Computed values

Cu$_{5}$AgNi$_{2}$ [Pmm2]
functional: GGA-PBEsol
θ$_{D}$^el: 363.6 K

BiGaPd$_{2}$Ti$_{2}$ [I$\bar{4}$2d]
functional: GGA-PBEsol
θ$_{D}$^el: 287.8 K

AlCu$_{2}$Ni [R3m]
functional: GGA-PBEsol
θ$_{D}$^el: 411.2 K

WMoIrAg [Pmma]
functional: GGA-PBEsol
θ$_{D}$^el: 373.5 K